Computed values

1. BaPdAl (P2_13, #198): r²SCAN nearest neighbours (Pd–Al) 2.49 Å, nearest neighbours (Ba–Pd) 3.09 Å
2. HfRh4 (I4/m, #87): r²SCAN permittivity at 633 nm (ε1) -15, permittivity at 633 nm (ε2) 45
3. Ni5GaBi (P4/mmm): r²SCAN nearest neighbours (Ni–Ga) 2.47 Å, nearest neighbours (Ni–Ni) 2.47 Å, nearest neighbours (Ni–Bi) 2.64 Å
4. CuCrTe4 (P2/m): r²SCAN+rVV10 shear modulus 24.0 GPa, Young's modulus 59.3 GPa, Poisson ratio 0.24, density 6.62 g/cm³, hydrostatic bulk modulus 35.5 GPa, universal anisotropy index 0.64